{"compound": "Li2TeO3", "space_group": "Cmm2", "method": "PBE+D3(BJ)", "hole conductivity effective mass (directional harmonic mean) [m_0]": 1.175, "highest Γ-point phonon frequency of the simulation cell [1/cm]": 758.9}
{"compound": "Rb2SeCl3I3", "space_group": "R3m", "system": "at 6 GPa", "method": "DFT-LDA", "hole conductivity effective mass (directional harmonic mean) [m_0]": 0.661}